DFT results

ωB97X-D3(BJ) gives gaseous SiF3(Me-amd)⁺ (doublet, cation of: (N,N'-dimethylacetamidinato)trifluorosilane) a Hirshfeld spin population on the N,N'-dimethylacetamidinato ligand of 0.97.